Calculated properties

compound, space group, functional, result
PtCuAu3, C2/c, DFT-r2SCAN, interband ε2 at 0.5 eV 59; interband ε2 at 0.75 eV 27; interband ε2 at 1 eV 15; interband ε2 at 1.25 eV 17; interband ε2 at 1.5 eV 17; interband ε2 at 2 eV 14
Ba2Sb, I4/mmm, r2SCAN+rVV10, interband ε2 at 0.5 eV 2.7; interband ε2 at 0.75 eV 5.8; interband ε2 at 1 eV 4.1; interband ε2 at 1.25 eV 4.0; interband ε2 at 1.5 eV 4.6; interband ε2 at 2 eV 7.2
TiRhZn, P-3m1, DFT-r2SCAN, interband ε2 at 0.5 eV 60; interband ε2 at 0.75 eV 32; interband ε2 at 1 eV 34; interband ε2 at 1.25 eV 43; interband ε2 at 1.5 eV 33; interband ε2 at 2 eV 20
SmCu2Ge2, I4/mmm, DFT-r2SCAN, interband ε2 at 0.5 eV 15; interband ε2 at 0.75 eV 16; interband ε2 at 1 eV 26; interband ε2 at 1.25 eV 28; interband ε2 at 1.5 eV 23; interband ε2 at 2 eV 16
BaIr4As12, Im-3, DFT-r2SCAN, interband ε2 at 0.5 eV 32; interband ε2 at 0.75 eV 20; interband ε2 at 1 eV 12; interband ε2 at 1.25 eV 5.8; interband ε2 at 1.5 eV 3.5; interband ε2 at 2 eV 5.1
Ti4InAlC2, P-6m2, DFT-r2SCAN, interband ε2 at 0.5 eV 24; interband ε2 at 0.75 eV 30; interband ε2 at 1 eV 24; interband ε2 at 1.25 eV 21; interband ε2 at 1.5 eV 19; interband ε2 at 2 eV 20
Y2Pt3AuGe4, P-4m2, DFT-r2SCAN, interband ε2 at 0.5 eV 39; interband ε2 at 0.75 eV 26; interband ε2 at 1 eV 24; interband ε2 at 1.25 eV 21; interband ε2 at 1.5 eV 17; interband ε2 at 2 eV 12
Ba2MgSbO6, Fm-3m, DFT-r2SCAN, interband ε2 at 0.5 eV 6.8; interband ε2 at 0.75 eV 3.5; interband ε2 at 1 eV 1.2; interband ε2 at 1.25 eV 2.0; interband ε2 at 1.5 eV 1.1; interband ε2 at 2 eV 0.14
Pt5Ag3, Amm2, DFT-r2SCAN, interband ε2 at 0.5 eV 136; interband ε2 at 0.75 eV 74; interband ε2 at 1 eV 51; interband ε2 at 1.25 eV 36; interband ε2 at 1.5 eV 27; interband ε2 at 2 eV 19
SrScAsH2, Cmcm, DFT-r2SCAN, interband ε2 at 0.5 eV 4.8; interband ε2 at 0.75 eV 5.0; interband ε2 at 1 eV 3.9; interband ε2 at 1.25 eV 3.2; interband ε2 at 1.5 eV 2.8; interband ε2 at 2 eV 4.3
La12Ir6Sn, Im-3, DFT-r2SCAN, interband ε2 at 0.5 eV 58; interband ε2 at 0.75 eV 47; interband ε2 at 1 eV 42; interband ε2 at 1.25 eV 38; interband ε2 at 1.5 eV 29; interband ε2 at 2 eV 18
Y2Ni2Au, Cmmm, DFT-r2SCAN, interband ε2 at 3 eV 10; interband ε2 at 5 eV 6.3
ScGa2Sn, P4/mmm, DFT-r2SCAN, interband ε2 at 0.5 eV 90; interband ε2 at 0.75 eV 49; interband ε2 at 1 eV 37; interband ε2 at 1.25 eV 31; interband ε2 at 1.5 eV 29; interband ε2 at 2 eV 29
Y4Pt3, R-3, DFT-r2SCAN, interband ε2 at 3 eV 7.3; interband ε2 at 5 eV 8.9
Sc4Pt7Ga6, Im-3m, DFT-r2SCAN, interband ε2 at 3 eV 17; interband ε2 at 5 eV 10
V6C3N, R3, DFT-r2SCAN, interband ε2 at 0.5 eV 64; interband ε2 at 0.75 eV 58; interband ε2 at 1 eV 43; interband ε2 at 1.25 eV 42; interband ε2 at 1.5 eV 35; interband ε2 at 2 eV 24